Zr5Ti9S28 (C2/m) / r2SCAN+rVV10 / atomic volume 20.7 Å^3/atom
rhombohedral In(SH)S (No. 160) / r²SCAN / atomic volume 21.2 Å^3/atom
LiLu2Ir (Fm-3m) / r²SCAN / atomic volume 19.3 Å^3/atom
Li3Ir2 (R-3m) / GGA-PBEsol / atomic volume 13.9 Å^3/atom
monoclinic IrNbO2Cl4 (No. 12) / r2SCAN+rVV10 / atomic volume 20.5 Å^3/atom
La2AcIn (P4/mmm) / r2SCAN+rVV10 / atomic volume 33.8 Å^3/atom
hexagonal CsCd5Tl4 (No. 183) / LDA / atomic volume 28.6 Å^3/atom
tetragonal LiMgGaSn (No. 99) / r²SCAN / atomic volume 19.8 Å^3/atom